{"compound": "K2ZnO2", "space_group": "Ibam, #72", "method": "r2SCAN + SOC", "r2SCAN-calculated gap including spin-orbit effects [eV]": 2.67}
{"compound": "K4SnBr6", "space_group": "R-3c", "method": "r2SCAN + SOC", "r2SCAN-calculated gap including spin-orbit effects [eV]": 3.43}
{"compound": "CaGa2As2", "space_group": "R-3m, #166", "method": "r2SCAN + SOC", "r2SCAN-calculated gap including spin-orbit effects [eV]": 0.17}
{"compound": "Ca3SiH2", "space_group": "Cmcm, #63", "method": "r2SCAN + SOC", "r2SCAN-calculated gap including spin-orbit effects [eV]": 0.59}